First-principles data

r2SCAN+rVV10 run on NaLiHgGeSe4 (No. 82) finished: density = 4.94 g/cm³, energy above competing phases = 8 meV/atom, cohesive energy = 3.02 eV/atom
DFT-HSE06 run on NaBi3Ge2As6O24 (No. 147) finished: density = 6.41 g/cm³, energy above competing phases = 5 meV/atom
DFT-r2SCAN run on Ti5B4C3 (P-3m1) finished: density = 4.71 g/cm³, energy above competing phases = 10 meV/atom, cohesive energy = 6.96 eV/atom, states at Fermi level = 0.11 per eV per atom
r2SCAN+rVV10 run on AuGaTe2 (No. 122) finished: density = 7.32 g/cm³, energy above competing phases = 36 meV/atom, cohesive energy = 3.19 eV/atom
r2SCAN+rVV10 run on Bi2Sb2TeSe5S2 (No. 8) finished: density = 6.20 g/cm³, energy above competing phases = 33 meV/atom, cohesive energy = 3.02 eV/atom
DFT-r2SCAN run on VOsSb3 (No. 116) finished: density = 10.07 g/cm³, cohesive energy = 3.96 eV/atom
r2SCAN+rVV10 run on KSr3Cd2Ga3Ge18 (R3) finished: density = 5.39 g/cm³, energy above competing phases = 59 meV/atom, cohesive energy = 3.61 eV/atom
DFT-r2SCAN run on Nd3CuO (No. 63) finished: density = 7.47 g/cm³, energy above competing phases = 21 meV/atom, states at Fermi level = 0.72 per eV per atom